First-principles data

When Li2RuO3 (C2/c) (C2 order with 56% unlike pairs) is calculated with r2SCAN, the density of states within about 0.4 eV of the Fermi level is 0.240 states/eV per atom, the spin polarisation near the Fermi level is -83.88 %, the largest spin moment on one atom is 1.459 μB and the energy relative to the Immm order is -3.291 meV/atom.
We ran r2SCAN on W2Pt4Ni3 (C2/m, no. 12) and found that its lattice constant a is 8.612 Å, its lattice constant b is 3.785 Å, its lattice constant c is 7.993 Å, its density is 17.84 g/cm³, its mean distance to the nearest neighbour is 2.597 Å and its β of the conventional cell is 108.9 °.
When V2GaC (P63/mmc) (-2.4% biaxial strain in the (10-10) plane) is calculated with r2SCAN, the volume is 11 Å³/atom.
When In6P3NSb2 (P3m1, no. 156) is calculated with PBEsol, the density of states within about 0.4 eV of the Fermi level is 0.119 states/eV per atom.
We ran r2SCAN+D4 on C16H6Cl2N4 (P2_1/c, no. 14) and found that its hole mass (harmonic mean over directions) is 3.297 m_e.
We ran PBEsol on Mg2SnSiN4 (Ama2, no. 40) and found that its volume is 12 Å³/atom.
When Pb3ZnSe2Te2 (Pmm2, no. 25) is calculated with r2SCAN+SOC, the volume is 31 Å³/atom.
We ran r2SCAN on Cs3RbRhO4 (Cm, no. 8) (sheared by +3.6% between the [010] and [100] axes) and found that its mean distance to the nearest neighbour is 2.357 Å, its shortest distance from Rh to its first shell of neighbours is 1.915 Å and its longest distance from Rh to its first shell of neighbours is 1.922 Å.
We ran PBEsol on Ag4C4N4Te3S (Pm) (+1.5% biaxial strain in the (001) plane) and found that its volume is 25 Å³/atom.
When AlRu7 (Fm-3m) is calculated with PBEsol+DMFT, the largest lasting moment of a d shell in the paramagnet is 0.173 μB, the largest instantaneous moment of a d shell is 1.597 μB and the mass enhancement of the quasiparticles is 1.237.
When KAlSe2 (I4/mcm, no. 140) is calculated with revTPSS, the volume is 26 Å³/atom.
We ran GFN1-xTB (tight binding) on a sheet of WMo2S6 and found that its calculated band gap is 1.4 eV.
When Sc2Pb3Ge (Pm, no. 6) is calculated with PET-OMat-S (machine-learned potential), the lowest optical phonon at the zone centre (negative if imaginary) is 36.39 cm⁻¹.
We ran PBEsol on Y4Co3Zn (Pmm2, no. 25) (under biaxial strain of +1% in the (010) plane) and found that its density of states within about 0.2 eV of the Fermi level is 1.033 states/eV per atom, its spin polarisation near the Fermi level is -23.28 %, its largest spin moment on one atom is 0.764 μB, its energy relative to the unstrained cell is 0.910 meV/atom and its mean in-plane stress, positive in tension is 0.787 GPa.
When ScBi2Sb (Cmc21) is calculated with MACE-MPA-0 (machine-learned potential) (remark: doubtful: it relaxed to a cell whose proportions differ from the given one's by over 8%), the formation energy is -0.3 eV/atom.
When AgNi2AsO6 (R3, no. 146) (spins antiparallel between neighbouring (10-11) planes) is calculated with PBEsol, the volume is 10 Å³/atom.